[r2SCAN] Hf2TiInC (space group P2/m, #10), Cd_In center, 1 in every 6 substituted: density of states within about 0.4 eV of the Fermi level = 0.599 states/eV per atom
[r2SCAN] Sr3Al2Si2(010) (space group Immm, #71), 9.5 Å thick film: mean distance to the nearest neighbour = 2.807 Å, distance between the film's outermost nuclei = 7.681 Å, shortest distance between two atoms = 2.473 Å
[HSE06+D3] BaSrSI2 (space group P1): mean distance from Ba to its 6 nearest neighbours = 3.305 Å
[r2SCAN] Mg3HfNi8 (space group Cm, #8): density of states within about 0.4 eV of the Fermi level = 0.841 states/eV per atom
[r2SCAN] Mg3Hf2TaN6 (space group C2/m, #12): lattice constant a = 13.66 Å, lattice constant b = 3.133 Å, lattice constant c = 6.280 Å
[optPBE-vdW] Ta6WMo5 (space group C2/m, #12), Ti_Mo center (site 3 of 3), 1 in every 10 substituted: density of states within about 0.4 eV of the Fermi level = 0.810 states/eV per atom
[HSE12s] RbCrVCl6 (space group P312), (11-20) surface, 6.2 Å film: computed band gap = 2.72 eV
[mBEEF] ZnGa4As4S(11-20) (space group R3m, #160), 4.0 Å thick film (remark: doubtful: it includes the strain energy of another functional's geometry): surface energy = 0.48 J/m²
[PBEsol] TiTaWAl(110) (space group P4mm, #99), 6.9 Å thick film: surface energy = 2.53 J/m²
[LDA] Y4CuZn2Ga(11-20) (space group R-3m, #166), 7.4 Å thick film (remark: doubtful: it includes the strain energy of another functional's geometry): surface energy = 1.24 J/m²
[rVV10] Cu2ZrS3 (space group P21/m, #11) (remark: doubtful): hole mass (harmonic mean over directions) = 1.144 m_e
[PBEsol] TiNbCAs (space group P-3m1, #164), B_C center (next to 6 Nb), 1 in every 8 substituted: density of states within about 0.4 eV of the Fermi level = 0.336 states/eV per atom
[PBEsol] RbVSe2 (space group Fddd, #70), v_V⁰ center (site 2 of 2), 32-atom host supercell: mean outward shift of the defect site's first shell of neighbours = 0.086 Å, largest shift of a host atom = 0.230 Å
[HSE06] BaCdP2O7 (barium cadmium pyrophosphate) (space group P-1, #2), Ca_Ba center, 1 in every 4 substituted: computed widest gap near the Fermi level = 5.705 eV, computed gap between filled and empty levels = 5.705 eV
[PBEsol] CsAu3S2 (space group P-3m1, #164), Cl_S center, 1 in every 12 substituted: net spin moment of the cell = 0.959 μB, largest spin moment on one atom = 0.152 μB
[r2SCAN] ordered Hf0.25Zr0.75IrNi (space group Cm, #8): mean distance from Hf to its 15 nearest neighbours = 3.011 Å, mean distance from Zr to its 15 nearest neighbours = 3.015 Å
[HSE06] TiIr2RhAl4(11-20) (space group R-3m, #166), 8.5 Å thick film (remark: not the ground state): computed band gap = 0.00 eV
[PBEsol] ordered Sc0.75In0.25N(100) (space group Pmmn, #59), 8.0 Å thick film: surface energy = 2.61 J/m²
[HSE06] PdBiTe (space group P213), (001) surface, 6.6 Å film: computed smallest direct gap = 0.766 eV
[HSE06] WTi2VC4, (11-20) slab, roughly 8 Å in thickness, outermost Ti sites occupied by Ta: work function = 4.27 eV
[HSE06] Ba4GaO (space group Pmn21, #31), V_Ba⁰ center (13-fold site), 24-atom host supercell (remark: doubtful: a label or description may not fit the structure that was computed): density of states within about 0.4 eV of the Fermi level = 0.745 states/eV per atom
[r2SCAN+SOC] Y8Ru (space group P-62m, #189), V_Y⁰ center (11-fold site), 27-atom host supercell: density of states within about 0.4 eV of the Fermi level = 1.265 states/eV per atom
[LDA] Mg5Y (space group R32, #155): density of states within about 0.4 eV of the Fermi level = 0.585 states/eV per atom
[PBEsol] Nb7Mo (space group P4/mmm, #123), Mo_Nb⁰ center (site 1 of 4), 32-atom host supercell: density of states within about 0.4 eV of the Fermi level = 1.203 states/eV per atom